First-principles data

1. Rh2Si (Pnma), stoichiometric composition: RPBE + transition-state theory with r²SCAN vibrations (remark: the same calculation in r2SCAN missed its lab check on diffusion in compounds; a lower path may exist) local Arrhenius slope at 300 °C, as an activation energy, of the net-transport (not tracer) diffusivity of Rh in the b direction 2.17 eV, log10 of the mass-transport (non-tracer) diffusion coefficient of Rh along the b axis in cm²/s at 100 °C -30.8, log10 of the mass-transport (non-tracer) diffusion coefficient of Rh along the b axis in cm²/s at 300 °C -20.6, log10 of the mass-transport (non-tracer) diffusion coefficient of Rh along the b axis in cm²/s at 400 °C -17.7